formula	system	theory	remark	O 1s BE shift (initial state only) vs. mean O BE of the defect-free film [eV]	initial-state O 1s core-level binding energy shift relative to the same atom in the defect-free structure [eV]
InGaZnO4 quenched into the amorphous state at 3 K ps⁻¹	O atom (bonded to 1 Ga and 2 Zn; to 1 In, 1 Ga and 2 Zn without the defect; 3.56 Å from the defect) at interstitial H (charge -1; as a hydroxyl; nearest metals In at 2.5 Å, In at 2.5 Å, In at 2.7 Å, Zn at 2.8 Å and Zn at 2.8 Å)	r2SCAN	not checked against measurements; a learned potential made the glass; it may ionize in a larger cell; metals trap two of the electrons, and in HSE06 such forms are almost never as stable as charge +1; includes a lasting rearrangement of the glass; without the cell's charged background, about 0.2 eV higher per unit of positive charge; with the core hole its sign may differ	-0.51	-0.49